| formula | symmetry | functional | result |
|---|---|---|---|
| MgGeO3 | R32 | DD-r²SCANH with spin-orbit coupling | excess of the smallest direct bandgap over the fundamental bandgap at the DD-r2SCANH level 0.07 eV |
| BaRhSb2 | Cmcm, #63 | r²SCAN+rVV10 | E_f -0.89 eV/atom |
| NASICON-type NaTi2(AsO4)3 | - | an independent-particle absorption spectrum (r²SCAN, shifted to HSE06's gap) | birefringence (λ = 589 nm) 0.002; n(589 nm) 1.88; calculated optical absorption edge minus bandgap 0.38 eV |
| ScMoC2 | R-3m, #166 | PBEsol with the coupling to phonons | electronic specific heat coefficient γ 7.87 mJ/(mol K²) |
| Pb3Bi2 | R-3m, #166 | r²SCAN+rVV10 | ρ_calc 11.32 g/cc; formation energy ΔE_cp relative to the most competing phases 81 meV atom⁻¹; cohesive energy of the solid 2.80 eV/atom; density of states at the Fermi energy 0.54 per eV per atom |
| NaCaLuH6 | P-6, #174 | at 0 K, r²SCAN | maximum clamped Pockels coefficient r^S 0.27 pm/V; maximum clamped EO figure of merit n³r/ε_r (ε_r in the field direction) 0.26 pm/V; constant-strain EO figure of merit n³r in the most favorable direction 2.3 pm/V |
| NaLaO2 | R-3m, #166 | r²SCAN+rVV10 | min. optical phonon freq. 112 1/cm; maximum phonon frequency ω_max at Γ (with NAC) 522 1/cm; vibrational frequency of Na with all other atoms fixed 163 1/cm |
| Mg3PbSe | P-4m2, #115 | r²SCAN+rVV10 | net spin moment 0.00 Bohr magnetons per atom |